LAK on r²SCAN geometries run on amorphous In-Ga-Zn oxide (In:Ga:Zn = 2:3:1), O atom (bonded to 1 In, 1 Ga and 1 Zn; 3.70 Å from the defect) at interstitial H (charge +1; as a hydroxyl; nearest metals Ga at 2.4 Å, Zn at 2.8 Å, In at 2.8 Å, In at 3.4 Å and In at 3.5 Å) (remark: such values missed their lab check; a learned potential made the glass) finished: ¹⁷O C_Q = 6.37 MHz
LAK on r²SCAN geometries run on amorphous In-Ga oxide (In:Ga = 1:5), O atom (bonded to 3 In at 2.06 to 2.09 Å), defect-free, quenched sample 1 (remark: such values missed their lab check; a learned potential made the glass) finished: ¹⁷O C_Q = 5.31 MHz
LAK on r²SCAN geometries run on amorphous indium zinc oxide with an atomic In:Zn ratio of 1:1, O atom (bonded to 1 In and 3 Zn; 3.17 Å from the defect) at an O vacancy (charge 0; the missing O was bonded to 2 In and 2 Zn; nearest metals Zn at 1.6 Å, In at 2.0 Å, Zn at 2.1 Å, In at 2.3 Å and Zn at 3.4 Å) (remark: such values missed their lab check; a learned potential made the glass; it may ionize in a larger cell) finished: ¹⁷O C_Q = -1.68 MHz
HSE06 on r²SCAN geometries run on amorphous In-Ga-Zn oxide (In:Ga:Zn = 1:1:2), O atom (bonded to 1 In and 3 Zn; to 1 In and 2 Zn without the defect; 3.19 Å from the defect) at interstitial H (charge -1; as a hydroxyl; nearest metals Zn at 2.3 Å, Zn at 2.5 Å, Zn at 2.6 Å, In at 2.9 Å and Zn at 2.9 Å) (remark: such values missed their lab check; a learned potential made the glass; it may ionize in a larger cell; metals trap two of the electrons, and in HSE06 such forms are almost never as stable as charge +1; includes a lasting rearrangement of the glass) finished: ¹⁷O C_Q = -3.55 MHz
HSE06 on r²SCAN geometries run on amorphous InGaZnO4, O atom (bonded to 1 Ga and 2 Zn; 3.81 Å from the defect) at interstitial H (charge +1; as a hydroxyl; nearest metals In at 2.4 Å, Zn at 2.5 Å, Zn at 2.6 Å, In at 2.6 Å and Ga at 2.7 Å) (remark: such values missed their lab check; a learned potential made the glass; the sign means little, as η is near 1) finished: ¹⁷O C_Q = 2.51 MHz
r²SCAN with semicore states run on amorphous In-Ga-Zn oxide (In:Ga:Zn = 3:1:2), O atom (bonded to 2 In, 1 Ga and 1 Zn at 1.79 to 2.29 Å), defect-free, quenched sample 4 (remark: such values missed their lab check; a learned potential made the glass) finished: ¹⁷O C_Q = -3.37 MHz
HSE06 on r²SCAN geometries run on a-In–Ga–Zn–O with cation ratio In:Ga:Zn = 5:1:6, O atom (bonded to 2 In and 2 Zn; 2.89 Å from the defect) at interstitial H (charge -1; as a hydroxyl; nearest metals Zn at 2.4 Å, Zn at 2.5 Å, In at 2.7 Å, Zn at 2.9 Å and Zn at 3.3 Å) (remark: such values missed their lab check; a learned potential made the glass; it may ionize in a larger cell; metals trap two of the electrons, and in HSE06 such forms are almost never as stable as charge +1; the sign means little, as η is near 1) finished: ¹⁷O C_Q = 1.91 MHz
HSE06 on r²SCAN geometries run on amorphous In-Ga oxide (In:Ga = 3:1), O atom (bonded to 2 In and 2 Ga; 3.06 Å from the defect) at an O vacancy (charge 0; the missing O was bonded to 2 In and 1 Ga; nearest metals Ga at 1.6 Å, In at 2.2 Å, In at 2.6 Å, Ga at 3.0 Å and In at 3.6 Å) (remark: such values missed their lab check; a learned potential made the glass) finished: ¹⁷O C_Q = -2.67 MHz
r2SCAN run on a-In–Ga–Zn–O with cation ratio In:Ga:Zn = 2:1:3, O atom (bonded to 1 In and 3 Zn at 1.89 to 2.23 Å), quenched structure 1, no defects (remark: such values missed their lab check; a learned potential made the glass) finished: ¹⁷O C_Q = -2.70 MHz, electric-field-gradient (EFG) asymmetry η = 0.68
HSE06 on r²SCAN geometries run on a-In–Ga–Zn–O with cation ratio In:Ga:Zn = 4:1:1, O atom (bonded to 2 In and 1 Ga; to 3 In and 1 Ga without the defect; 3.48 Å from the defect) at an O vacancy (charge +2; the missing O was bonded to 2 In and 2 Zn; nearest metals In at 2.0 Å, Zn at 2.4 Å, In at 2.7 Å, Zn at 2.8 Å and In at 3.4 Å) (remark: such values missed their lab check; a learned potential made the glass; includes a lasting rearrangement of the glass) finished: ¹⁷O C_Q = 5.67 MHz
r²SCAN with semicore states run on amorphous indium zinc oxide with an atomic In:Zn ratio of 1:2, O atom (bonded to 2 In and 2 Zn at 2.04 to 2.26 Å), quenched structure 2, no defects (remark: such values missed their lab check; a learned potential made the glass) finished: ¹⁷O C_Q = -2.19 MHz
LAK on r²SCAN geometries run on a-In–Ga–Zn–O with cation ratio In:Ga:Zn = 1:4:1, O atom (bonded to 2 In and 1 Zn; to 2 In and 1 Ga without the defect; 1.68 Å from the defect) at interstitial H (charge -1; as a hydroxyl; nearest metals Ga at 2.6 Å, In at 2.7 Å, In at 2.8 Å, In at 2.9 Å and Zn at 2.9 Å) (remark: such values missed their lab check; a learned potential made the glass; metals trap two of the electrons, and in HSE06 such forms are almost never as stable as charge +1; includes a lasting rearrangement of the glass) finished: ¹⁷O C_Q = 2.95 MHz
r²SCAN with semicore states run on a-In–Ga–Zn–O with cation ratio In:Ga:Zn = 4:2:3, O atom (bonded to 1 In, 1 Ga and 1 Zn at 1.85 to 2.18 Å), quenched structure 4, no defects (remark: such values missed their lab check; a learned potential made the glass) finished: ¹⁷O C_Q = 4.76 MHz
LAK on r²SCAN geometries run on a-In–Ga–Zn–O with cation ratio In:Ga:Zn = 2:1:1, O atom (neighbours Ga at 1.97 Å (which has 5 O), Zn at 1.97 Å (4 O), In at 2.06 Å (4 O), In at 2.51 Å (4 O); 2.74 Å from the defect) at an O vacancy holding one H (charge +1; as H on metal; the missing O was bonded to 3 In and 1 Zn; nearest metals Zn at 1.9 Å, In at 2.1 Å, In at 2.5 Å, In at 2.6 Å and Zn at 3.5 Å) (remark: such values missed their lab check; a learned potential made the glass; the sign means little, as η is near 1) finished: ¹⁷O C_Q = 3.36 MHz, electric-field-gradient (EFG) asymmetry η = 0.91
HSE06 on r²SCAN geometries run on amorphous In-Ga-Zn oxide (In:Ga:Zn = 10:1:1), O atom (bonded to 3 In and 1 Zn at 1.93 to 2.21 Å), defect-free, quenched sample 2 (remark: such values missed their lab check; a learned potential made the glass) finished: ¹⁷O C_Q = -2.23 MHz
HSE06 on r²SCAN geometries run on amorphous Ga2O3, O atom (bonded to 4 Ga; 2.95 Å from the defect) at an O vacancy holding one H (charge +1; as H on metal; the missing O was bonded to 3 Ga; nearest metals Ga at 1.7 Å, Ga at 1.9 Å, Ga at 2.5 Å, Ga at 3.1 Å and Ga at 3.5 Å) (remark: such values missed their lab check; a learned potential made the glass) finished: ¹⁷O C_Q = 2.63 MHz
HSE06 on r²SCAN geometries run on a-In–Ga–Zn–O with cation ratio In:Ga:Zn = 3:2:1, O atom (bonded to 1 In, 1 Ga and 1 Zn; 3.29 Å from the defect) at an O vacancy holding one H (charge -1; as H on metal; the missing O was bonded to 3 In and 1 Ga; nearest metals Ga at 1.6 Å, In at 1.7 Å, In at 2.3 Å, In at 2.5 Å and Ga at 3.7 Å) (remark: such values missed their lab check; a learned potential made the glass; it may ionize in a larger cell; metals trap two of the electrons, and in HSE06 such forms are almost never as stable as charge +1) finished: ¹⁷O C_Q = 5.08 MHz
HSE06 on r²SCAN geometries run on a-In–Ga–Zn–O with cation ratio In:Ga:Zn = 2:2:1, O atom (bonded to 2 In and 1 Ga at 1.82 to 2.11 Å), quenched structure 4, no defects (remark: such values missed their lab check; a learned potential made the glass) finished: ¹⁷O C_Q = 4.65 MHz
r2SCAN run on amorphous gallium zinc oxide with an atomic Ga:Zn ratio of 5:1, O atom (bonded to 3 Ga; 3.59 Å from the defect) at an O vacancy (charge 0; the missing O was bonded to 3 Ga; nearest metals Ga at 1.4 Å, Ga at 1.5 Å, Ga at 2.1 Å, Ga at 3.2 Å and Ga at 3.3 Å) (remark: such values missed their lab check; a learned potential made the glass) finished: ¹⁷O C_Q = 6.29 MHz, electric-field-gradient (EFG) asymmetry η = 0.27